Computed values

O3-NaScO2 (R-3m, No. 166) by r²SCAN -> ion-clamped dielectric constant 3.56, ε_ion 11.0, refractive index (RI) 1.89, Δn 0.251, reflectance in the transparent region below the gap 0.094, α_el 5.11 Å³ per formula unit
CsDyS2 (R-3m, No. 166) by r2SCAN and r2SCAN+rVV10 -> ion-clamped dielectric constant 4.67, ε_ion 6.99, refractive index (RI) 2.16, Δn 0.137, reflectance in the transparent region below the gap 0.135, α_el 15.0 Å³ per formula unit
ZnMo2O7 (P2_1, No. 4) by HSE -> ion-clamped dielectric constant 2.96, refractive index (RI) 1.72, Δn 0.082, reflectance in the transparent region below the gap 0.070, α_el 17.1 Å³ per formula unit
TaSbO5 (C2/c, No. 15) by r²SCAN -> ion-clamped dielectric constant 4.49, ε_ion 17.2, refractive index (RI) 2.12, Δn 0.177, reflectance in the transparent region below the gap 0.129, α_el 10.9 Å³ per formula unit